Computed values

Q: What does r²SCAN give for tetragonal Fe1 Zn1(100) (P4/mmm, no. 123)?
A: The γ_surf is 1.97 J/m^2.